transition-state theory on ωB97M-V//r2SCAN+rVV10 run on α-cristobalite SiO2(101) with 4.9 Q³ silanols per nm², reaction O-H* + SiMe3(NMe2) → O-SiMe3* + HNMe2 (SiMe3(NMe2) = (dimethylamino)trimethylsilane), at a gas pressure of 10 Pa, in a 1.63 nm² simulation cell (remark: r2SCAN+rVV10 missed its lab check on sticking probabilities) finished: log10 of the net rate per site in s⁻¹ at 150 °C, ignoring competing reactions = 1.3, log10 of the net rate per site in s⁻¹ at 250 °C, ignoring competing reactions = 0.5, log10 of the net rate per site in s⁻¹ at 350 °C, ignoring competing reactions = 0.1, log10 of the net rate per site in s⁻¹ at 450 °C, ignoring competing reactions = -0.3
transition-state theory on optB88-vdW//r2SCAN+rVV10 run on bare TiN(100), reaction Ru(EtCp)(dmpd) → Ru(dmpd)* + EtCp* (Ru(EtCp)(dmpd) = (2,4-dimethylpentadienyl)(ethylcyclopentadienyl)ruthenium) at a full inhibitor layer of 3-hexyne (bound by hexyne → C6H9* + ½ H2; 2.8 per nm²), 1.78 nm² cell, gas at 10 Pa (remark: not checked against measurements; a surface atom is drawn up, over an unknown barrier; from a constrained structure, not a true saddle; the final products' energy is unknown; with estimated vibrations) finished: log10 of the net rate per site in s⁻¹ at 150 °C, ignoring competing reactions = -50.4, log10 of the net rate per site in s⁻¹ at 250 °C, ignoring competing reactions = -41.0, log10 of the net rate per site in s⁻¹ at 350 °C, ignoring competing reactions = -34.6
transition-state theory on optB88-vdW//r2SCAN+rVV10 run on clean W(110), reaction Ru(EtCp)2 → C14H17Ru* + H* (by C-H scission; Ru(EtCp)2 = bis(ethylcyclopentadienyl)ruthenium) at a full inhibitor layer of 3-hexyne (bound by hexyne → C6H9* + ½ H2; 3.4 per nm²), at a gas pressure of 10 Pa, in a 1.48 nm² simulation cell (remark: not checked against measurements; an unconfirmed saddle; assumes that the H is carried off; with estimated vibrations) finished: log10 of the net rate per site in s⁻¹ at 150 °C, ignoring competing reactions = -13.6, log10 of the net rate per site in s⁻¹ at 250 °C, ignoring competing reactions = -11.3, log10 of the net rate per site in s⁻¹ at 350 °C, ignoring competing reactions = -9.8
transition-state theory on HSE06-D3(BJ)//r2SCAN+rVV10 run on m-ZrO2(-111) hydroxylated with 4.5 bridging OH nm⁻², reaction C6H6N* + H2 → aniline + H* at a full inhibitor layer of aniline (bound by aniline + OH* → C6H6N* + H2O; 2.3 per nm²), at a gas pressure of 10 Pa, in a 1.33 nm² simulation cell (remark: r2SCAN+rVV10 missed its lab check on layers' densities and losses; with estimated vibrations) finished: log10 of the net rate per site in s⁻¹ at 150 °C, ignoring competing reactions = -14.7, log10 of the net rate per site in s⁻¹ at 250 °C, ignoring competing reactions = -10.4, log10 of the net rate per site in s⁻¹ at 350 °C, ignoring competing reactions = -7.6, log10 of the net rate per site in s⁻¹ at 450 °C, ignoring competing reactions = -5.5
transition-state theory on r2SCAN+rVV10 run on amorphous Al2O3 with 7.2 OH per nm², reaction O-H* + Hf(NMe2)4 → O-Hf(NMe2)3* + HNMe2 (Hf(NMe2)4 = tetrakis(dimethylamido)hafnium) at a full inhibitor layer of aniline (bound by aniline + OH* → C6H6N* + H2O; 4.5 per nm²), less one molecule per cell,, 1.11 nm² cell, gas at 10 Pa (remark: not checked against measurements; from a constrained structure, not a true saddle; one patch of a glass that a learned potential made; the final products' energy is unknown; the slab has a lower form; with estimated vibrations) finished: log10 of the net rate per site in s⁻¹ at 150 °C, ignoring competing reactions = -49.0, log10 of the net rate per site in s⁻¹ at 250 °C, ignoring competing reactions = -40.8, log10 of the net rate per site in s⁻¹ at 350 °C, ignoring competing reactions = -35.3
transition-state theory on optB88-vdW//r2SCAN+rVV10 run on bare Ru(0001), reaction [CHO2]* + Ru(tmm)(CO)3 → [CHO2]Ru(tmm)(CO)2* + CO (Ru(tmm)(CO)3 = tricarbonyl(trimethylenemethane)ruthenium) at a full inhibitor layer of HCOOH (bound by HCOOH → CHO2* + ½ H2; 7.6 per nm²), less one molecule per cell,, 1.57 nm² cell, gas at 10 Pa (remark: not checked against measurements; from a constrained structure, not a true saddle; the final products' energy is unknown; with estimated vibrations) finished: log10 of the net rate per site in s⁻¹ at 150 °C, ignoring competing reactions = -22.3, log10 of the net rate per site in s⁻¹ at 250 °C, ignoring competing reactions = -18.3, log10 of the net rate per site in s⁻¹ at 350 °C, ignoring competing reactions = -15.5
transition-state theory on HSE06-D3(BJ)//r2SCAN+rVV10 run on N-bound MoOF3 fragment from the reaction of MoOF4 with surface N-H (byproduct HF) on amorphous Si3N4 having 4.3 NH2 and 4.3 NH per nm², reaction MoOF3* + H2 → MoHF3(OH)*, at a gas pressure of 10 Pa, in a 1.16 nm² simulation cell (remark: not checked against measurements; its edge-sharing tetrahedra may be unusually reactive; one patch of a glass that a learned potential made; the product can fall back, so it assumes a further step that takes 1 s; the slab has a lower form; with estimated vibrations) finished: log10 of the net rate per site in s⁻¹ at 150 °C, ignoring competing reactions = -25.2, log10 of the net rate per site in s⁻¹ at 250 °C, ignoring competing reactions = -22.3, log10 of the net rate per site in s⁻¹ at 350 °C, ignoring competing reactions = -20.4, log10 of the net rate per site in s⁻¹ at 450 °C, ignoring competing reactions = -19.0
transition-state theory on HSE06-D3(BJ)//r2SCAN+rVV10 run on OH-terminated amorphous HfO2 (6.7 OH nm⁻²), reaction [C3H7O]* + HfCp(NMe2)3 → NMe2* + [C3H7O]Hf(C5H5)(NMe2)2 (HfCp(NMe2)3 = (cyclopentadienyl)tris(dimethylamido)hafnium) at a full inhibitor layer of isopropanol (bound by iPrOH + OH* → C3H7O* + H2O; 5.0 per nm²), at a gas pressure of 10 Pa, in a 1.19 nm² simulation cell (remark: not checked against measurements; from a constrained structure, not a true saddle; one patch of a glass that a learned potential made; the final products' energy is unknown; with estimated vibrations) finished: log10 of the net rate per site in s⁻¹ at 150 °C, ignoring competing reactions = -59.2, log10 of the net rate per site in s⁻¹ at 250 °C, ignoring competing reactions = -49.2, log10 of the net rate per site in s⁻¹ at 350 °C, ignoring competing reactions = -42.5
transition-state theory on r2SCAN+rVV10 run on clean Cu(111), reaction Ru(tmm)(CO)3 → Ru(tmm)(CO)2* + CO* (Ru(tmm)(CO)3 = tricarbonyl(trimethylenemethane)ruthenium) at a full inhibitor layer of hexafluoroacetylacetone (enol) (bound by Hhfac → C5HO2F6* + ½ H2; 2.7 per nm²), less one molecule per cell,, at a gas pressure of 10 Pa, in a 1.48 nm² simulation cell (remark: not checked against measurements; the inhibitors move aside, over an unknown barrier; the product can fall back, so it assumes a further step that takes 1 s; with estimated vibrations) finished: log10 of the net rate per site in s⁻¹ at 150 °C, ignoring competing reactions = 2.3, log10 of the net rate per site in s⁻¹ at 250 °C, ignoring competing reactions = 1.1, log10 of the net rate per site in s⁻¹ at 350 °C, ignoring competing reactions = -1.1
transition-state theory on optB88-vdW//r2SCAN+rVV10 run on Cu2O(100) with 5.6×10¹⁴ cm⁻² bridging OH (copper native oxide model), reaction C6H11O* + H2O → C6H12O + OH* at a full inhibitor layer of 3-hexyne (bound by hexyne + H* → C6H11*; 2.8 per nm²), at a gas pressure of 10 Pa, in a 1.43 nm² simulation cell (remark: r2SCAN+rVV10 missed its lab check on layers' densities and losses; the adsorbed and transition states count from slightly different forms of the surface; the reference surface relaxed to a lower form) finished: log10 of the net rate per site in s⁻¹ at 150 °C, ignoring competing reactions = -4.6, log10 of the net rate per site in s⁻¹ at 250 °C, ignoring competing reactions = -3.6, log10 of the net rate per site in s⁻¹ at 350 °C, ignoring competing reactions = -3.0, log10 of the net rate per site in s⁻¹ at 450 °C, ignoring competing reactions = -2.5